Computed values

## Cu$_{3}$Sr$_{2}$O$_{4}$Br$_{2}$ (space group I4/mmm)
PBEsol+U results
remark: without LO-TO splitting
top zone-centre optical mode: 599 1/cm

## AuGaSe2 (space group P42/m)
r2SCAN+rVV10 results
remark: without LO-TO splitting
top zone-centre optical mode: 285 1/cm

## BiAlBr$_{6}$ (bismuth aluminum bromide) (space group P$\bar{1}$)
r2SCAN+rVV10 results
remark: without LO-TO splitting
top zone-centre optical mode: 426 1/cm

## Er2V2O7 (space group Fd-3m)
r2SCAN+U results
remark: without LO-TO splitting
top zone-centre optical mode: 759 1/cm

## Mg$_{5}$FeO$_{6}$ (magnesium iron oxide) (space group C2/m)
r2SCAN+U results
remark: has imaginary modes; without LO-TO splitting
top zone-centre optical mode: 576 1/cm

## D019 MoCo3 (space group P63/mmc)
DFT-r2SCAN results
remark: without LO-TO splitting
top zone-centre optical mode: 290 1/cm

## wurtzite MgSe (space group P63mc)
r2SCAN+rVV10 results
remark: without LO-TO splitting
top zone-centre optical mode: 300 1/cm

## Nb$_{4}$O$_{5}$ (niobium oxide) (space group P4$_{2}$/nmc)
DFT-r2SCAN results
remark: without LO-TO splitting
top zone-centre optical mode: 691 1/cm

## intermetallic NbCoSn (space group F$\bar{4}$3m)
DFT-r2SCAN results
remark: without LO-TO splitting
top zone-centre optical mode: 254 1/cm

## In$_{2}$Cu$_{2}$SiS$_{6}$ (space group Cc)
DFT-r2SCAN results
remark: without LO-TO splitting
top zone-centre optical mode: 580 1/cm

## In$_{2}$SnSe (indium tin selenide) (space group I$\bar{4}$2d)
r2SCAN+rVV10 results
remark: without LO-TO splitting
top zone-centre optical mode: 198 1/cm

## NaSrRhH6 (space group F-43m)
DFT-r2SCAN results
remark: without LO-TO splitting
top zone-centre optical mode: 1930 1/cm